A Ga atom (bonded to 4 O at 1.79 to 1.91 Å) in amorphous In-Ga-Zn oxide (In:Ga:Zn = 1:1:4) (defect-free, quenched sample 1) was studied in r²SCAN (remark: such values missed their lab check; a learned potential made the glass), where its NQCC C_Q for Ga-71 equals -25.6 MHz and its asymmetry parameter of the nuclear quadrupole interaction equals 0.53.
the gas-phase reaction cyclo[CH2CH2CH2CH2CHCH] → chd + H2 (chd: 1,3-cyclohexadiene) was studied in transition-state theory on CCSD(T)//PBE0-D3(BJ) with Lindemann falloff (remark: the same calculation in ωB97M-V missed its lab check on main-group rates), where its log10 of the first-order rate constant in s⁻¹ at 300 °C under 100 Pa of N₂ equals -10.8.
Mg_Zr at the (0001) I2 stacking fault in zirconium (Zr) (P6₃/mmc) was studied in r²SCAN (remark: not checked against measurements), where its segregation energy at the site closest to the fault plane (negative = bound) equals -0.068 eV and its minimum segregation energy among sites near the fault, negative if attractive equals -0.111 eV.
An O atom (neighbours Zn at 1.91 Å (which has 4 O), Zn at 1.95 Å (3 O), Zn at 2.05 Å (4 O), In at 2.23 Å (5 O); 2.68 Å from the defect) at an O vacancy (charge 0; the missing O was bonded to 2 In, 1 Ga and 1 Zn; nearest metals Ga at 1.6 Å, In at 1.9 Å, Zn at 2.0 Å, In at 2.3 Å and In at 3.6 Å) in a-InGaZnO₄ obtained at a quenching rate of 270 K ps⁻¹ (spectral broadening 1 eV, measured ZnO peak used as the energy calibration standard) was studied in LAK with a full core hole on r2SCAN geometries (remark: not checked against measurements; a learned potential made the glass), where its O K-edge XAS peak cross-section (1st of 4 peaks) equals 1.08 Mb, its peak absorption cross section at the oxygen K edge (2nd peak out of 4) equals 0.62 Mb, its O K-edge absorption cross section at the 3rd of 4 peaks equals 0.41 Mb and its oxygen K-edge X-ray absorption cross section at peak 4 of 4 equals 0.42 Mb.
A Si substitutional on Zr (Si(Zr)) in m-zirconia (charge 0, atom: Zr with 7 O at 2.02 to 2.28 Å, 3.9 Å from the defect) was studied in HSE06 ΔSCF on r2SCAN geometries (remark: such values missed their lab check, which had only other elements), where its ΔBE(Zr 3d) vs. defect-free bulk equals 0.41 eV.
Within ωB97M-V/SMD//B3LYP-D4, the aqueous-phase reaction of HF₂⁻ with Si(SiH₃)F₂-SiH₃ (Si cluster model) that breaks the Si-Si bond (3 added explicit waters, c(etchant) = 1 mol/L, along the associative path) (remark: this method missed its lab check; in ωB97M-V/SMD it lies below a neighboring minimum, so is no barrier from that side; the vibrations don't confirm a saddle) is found to have a Gibbs free energy of the first transition state (Si-F bond formation) relative to the separated reactants at 25 °C of 12.3 kJ/mol.
Within DD-PBE0 on HSE06 geometries, a Ti substitutional on Hf next to an O monovacancy (Ti(Hf)–V(O)) in monoclinic hafnium oxide (charge +1, spin 1/2, on the O site with 3 Hf at a mean 2.08 Å, about C1 symmetry, nucleus: Hf with 7 O at 2.04 to 2.24 Å, 3.43 Å from the atom with the most spin) is found to have a local spin population from Voronoi analysis of 0.001 electrons.
Within PBEsol, the open step along [11-2] on the (111) surface of CoSi2 (fluorite structure, unreconstructed, terrace ending in a whole Si-Co-Si layer, one layer high, from the vicinal (153) surface with terraces 5.6 Å wide, third lowest-energy edge termination in PBEsol at midway chemical potentials, whose least coordinated atom is Co with 4 neighbours, with 1 fewer Si atom per period than the crystal and its terraces would have, mean over the Si atoms with 7 neighbours within 2.76 Å) is found to have an outward displacement from the bulk position normal to the vicinal surface of -0.05 Å and an average change from bulk in the lengths of bonds to neighboring atoms of -1.0 %.
Within HSE06-D3(BJ)//r2SCAN+rVV10, the etch step (*O)3Si(SH) + H2O(g) → (*O)3Si(OH) + H2S(g) (H2O replacing SH) on (101) surface of α-cristobalite SiO₂ with a single-silanol density of 4.9 nm⁻² (simulation cell of 1.63 nm²) is found to have a calculated HOMO–LUMO gap of the thin slab before the step, including surface states of 6.45 eV, a highest occupied level of the slab relative to the vacuum level before reaction of -7.90 eV, a LUMO level of the slab before the etch step (E_vac = 0) of -1.45 eV, a calculated thin-slab bandgap (transition state, surface states included) of 5.39 eV, a calculated thin-slab band gap including surface states after the reaction step and removal of any gaseous product of 7.76 eV and a top of the slab's occupied states relative to vacuum at the end of the step, with any evolved gas removed of -9.20 eV.
Within rev-vdW-DF2//r2SCAN+rVV10, the reaction O-H* + SiH3Cl → O-SiH2Cl* + H2 on amorphous Al2O3 with 7.2 OH per nm² (1.11 nm² cell) (remark: r2SCAN+rVV10 missed its lab check on barriers; a higher saddle may lie on the way; one patch of a glass that a learned potential made; other bonds change too; the slab has a lower form) is found to have an apparent barrier (transition state vs. separated reactants) of 0.11 eV.
Within r²SCAN, the hcp Ru(0001) / C2/m Al8Mo3(010) junction (listed from the bottom up, matched at 14:1 surface cells, strained by up to 2.4%, each crystal's close-packed rows turned from the last one's by 9°) (remark: this method missed its lab check; an idealized interface; it has moments that may be an artifact) is found to have a work of adhesion between lower Ru and upper Al₈Mo₃ of 4.14 J/m2.
dissociative electron attachment to gas-phase Pt(CO)₂(PH₃) producing Pt(CO)₂⁻ and PH₃ was studied in ωB97M-V//ωB97X-D3(BJ) (remark: not checked against measurements), where its 0 K thermochemical threshold energy equals 0.07 eV.
Within RPBE on rescaled r2SCAN geometries, N in an interstitial position (Nᵢ) in nickel monoaluminide (NiAl) (Pm-3m) (in equilibrium with NH₃ and H₂ at 1 bar each, compound phases excluded) (remark: not checked against measurements) is found to have a log10 of the nitrogen solubility (atoms per host atom) at 100 °C of -30.4, a log10 of the nitrogen solubility (atoms per host atom) at 400 °C of -16.1 and a log10 of the nitrogen solubility (atoms per host atom) at 800 °C of -9.3.
the gas-phase reaction Al(CH3)3 + HOSiH2OSiH2OH → Al(OSiH2OSiH2OH)(CH3)2 + CH4 (path: proton relay through the neighboring OH; second reactant: a molecular model of a pair of neighbouring silanols; surface modeled: silica) was studied in ωB97M-V//ωB97X-D3(BJ) (remark: not checked against measurements; the direct proton transfer may be lower), where its ΔH‡(298 K) relative to separated reactants on the singlet surface equals -31.3 kJ/mol.
A surface Si atom (bonded to 3 Si and 4 Ti, and to C of the adsorbate; 0.1 Å above the adsorbate-free surface's top heavy atom) beside intact adsorbed hexafluoroacetylacetone (enol) on pristine C54 TiSi₂(001) (θ = 0.64 nm⁻²) was studied in PBEsol ΔSCF on r2SCAN+rVV10 geometries (remark: its lab check passed, but had no case like this; the thin slab distorts; the surface is metastable, as it has a lower form), where its Si 2p3/2 XPS peak position on a Fermi-referenced binding-energy scale calibrated with one measured line equals 99.68 eV and its Si 2p3/2 BE shift from the substrate signal equals 0.52 eV.
the gas-phase dissociative ionization e⁻ + LaFCl2 → LaCl2 + F⁺ + 2 e⁻ was studied in r2SCAN-D4//ωB97X-D3(BJ) (remark: not checked against measurements), where its 0 K thermochemical threshold energy equals 24.26 eV.